Calculated properties

* lithium copper arsenide Li2CuAs (space group P63/mmc), (10-11)-oriented surface, top layer Li, then LiCu: DFT-r2SCAN directionally averaged tensile surface stress -0.1 N/m
* SrSixGe1−xO3 (x = 0.25) (space group C2/c), random solid solution: DFT-r2SCAN formation energy from the elements -2.70 eV per atom
* K2NiF4-type Ba2SnO4, Sb_Sn: r2SCAN with HSE06 band edges number of singly occupied orbitals in the +1 charge state 0.00, number of singly occupied orbitals in the 0 charge state 1, number of singly occupied orbitals in the -1 charge state 0.00
* 4H-SiC, nearest-neighbor P_C–C_i pair: DFT-r2SCAN (remark: P_C–C_i(0) is lower with its parts further apart) pair binding energy (positive means attraction) for P_C[+] + C_i[-] -> (P_C-C_i)[0] 0.51 eV
* magnesium zinc telluride Mg2ZnTe3 (space group Cc), Zn_Te, position 4a, x/a = 0.38, y/b = 0.08, z/c = 0.14: r2SCAN+rVV10 with HSE06 band edges (2-/-) double acceptor level above the valence band 2.64 eV, (2-/-) double acceptor level below the conduction band 0.29 eV
* Mg2CdTe3 (space group Cc), Li on Mg's site, site 4a at 0.0 0.25 0.5: r2SCAN+rVV10 with HSE06 band edges (remark: further charges may be stable) E_ZPL (electron capture, initial charge 0) 2.20 eV, reorganization energy for electron capture by the q = 0 defect 0.44 eV, average phonon energy for electron capture in charge state 0 23 meV, lower-bound Huang-Rhys factor for capture of an electron by the defect with charge 0 19.0, classical CC-diagram barrier to nonradiative electron trapping by a defect of charge 0 1.76 eV, peak emission energy Eem for electron capture at charge 0 (if radiative) 1.76 eV
* Ba2GaGeN(100) slab (space group P21/m), top layer BaN, then Ba: r2SCAN+rVV10 out-of-plane displacement of outer barium atoms (positive away from the slab centre) -0.04 angstrom, out-of-plane displacement of outer nitrogen atoms (positive away from the slab centre) -0.08 angstrom
* copper magnesium gallium selenide CuMg2GaSe4 (space group I-42m), Ga_Mg: r2SCAN with HSE06 band edges (remark: further charges may be stable) number of singly occupied orbitals in the +1 charge state 0.00, number of singly occupied orbitals in the 0 charge state 1
* diamond cubic Si (space group Fd-3m), Pt on Si's site next to interstitial Li: DFT-r2SCAN pair binding energy (positive means attraction) for Pt_Si[0] + Li_i[+] -> (Pt_Si-Li_i)[+] 0.39 eV, pair binding energy (positive means attraction) for Pt_Si[-] + Li_i[+] -> (Pt_Si-Li_i)[0] 0.70 eV
* YTaO4 (space group P21/c), (010) surface, ending in O over O and YTa: DFT-r2SCAN out-of-plane displacement of outer oxygen atoms (positive away from the slab centre) -0.11 angstrom
* tantalum telluride TaTe3 (space group P21/m): r2SCAN+rVV10 layer thickness d (between outermost atomic centres) 7.54 angstrom, interlayer d-spacing of the bulk 8.89 angstrom, closest atomic contact between neighboring layers 3.85 angstrom
* sodium samarium telluride NaSmTe2 (space group R-3m), Va_Na[0], Na-rich: r2SCAN+rVV10 unrelaxed E_form 2.92 eV